Simulation summary

Heusler LiPd2Ga (space group Fm-3m) was studied in r2SCAN, where its calculated E_gap equals 0.00 eV. Within PET-OMat-S+D3(BJ) (machine-learned potential), MgSnN2 (space group P3m1) is found to have a K0 of 120 GPa.